compound & case & theory & remark & ΔEa,app (covered − clean), with gas-phase reference states [eV] \\
\hline
Mo((CH3)3CN)2Cl2(ads) → Mo((CH3)3CN)2Cl(ads) + Cl(ads) on the Mo(110) surface precovered with 14.3 Al atoms per nm² & slab cell with a surface area of 1.75 nm² & RPBE//rev-vdW-DF2 & the clean surface's value is doubtful; the top lies below the separated reactants or products & 1.57 \\
reaction CH3OH* → CH3* + OH* on Ru(0001) precovered with 1.3 cod per nm² & 1.59 nm² cell, cod: 1,5-cyclooctadiene & optB88-vdW//rev-vdW-DF2 & the same calculation in rev-vdW-DF2 missed its lab check on clean surfaces' barriers; the clean surface's cell may differ in width & 0.04 \\
reaction IrCp(CO)2* → IrCp(CO)* + CO* on Ir(111) precovered with 5.6 NH per nm² & slab cell with a surface area of 1.61 nm² & rev-vdW-DF2 & this method missed its lab check on clean surfaces' barriers; the layer has a lower arrangement that the search missed; counts from the reactant's rearranged layer; the top may be too high, as its layer is in a higher form than the reactant's; the search may have missed a lower arrangement of the layer; it binds differently on the clean surface & 1.39 \\